{"compound": "CsNa2Bi", "space_group": "Pmmn", "system": "-0.5% uniaxial strain along [010]", "method": "HSE06", "longest Na bond length in the first coordination shell [Å]": 3.286}
{"compound": "NaO2Cl", "space_group": "C2/c", "system": "-0.5% uniaxial strain along [001]", "method": "r2SCAN", "longest Na bond length in the first coordination shell [Å]": 2.498, "mean lateral strain ε_lat [%]": 0.137}
{"compound": "Ba6NaCd2In3", "space_group": "Immm", "system": "-1% biaxial strain in the (010) plane", "method": "r2SCAN", "longest Na bond length in the first coordination shell [Å]": 4.345, "ε_⊥ (normal to the (010) plane) [%]": 0.942}
{"compound": "K2NaInI4", "space_group": "P2/m", "system": "+1.5% uniaxial strain along [010]", "method": "r2SCAN", "longest Na bond length in the first coordination shell [Å]": 3.373, "mean lateral strain ε_lat [%]": -0.514}
{"compound": "NaLi2Zr3Rh3Sn3", "space_group": "Imm2", "system": "at 3 GPa", "method": "HSE06", "longest Na bond length in the first coordination shell [Å]": 2.828, "(V − V_0)/V_0 [%]": -2.125}
{"compound": "NaAl2S3I", "space_group": "Cm", "system": "-1.5% biaxial strain in the (001) plane", "method": "r2SCAN", "longest Na bond length in the first coordination shell [Å]": 2.789, "ε_⊥ (normal to the (001) plane) [%]": 1.025}
{"compound": "Na2PbI4", "space_group": "Cmmm", "method": "r2SCAN", "longest Na bond length in the first coordination shell [Å]": 3.258}
{"compound": "sodium yttrium bismuth telluride Na2YBiTe4", "space_group": "P2/m", "system": "-1% biaxial strain in the (100) plane", "method": "r2SCAN", "longest Na bond length in the first coordination shell [Å]": 3.260, "ε_⊥ (normal to the (100) plane) [%]": 0.772}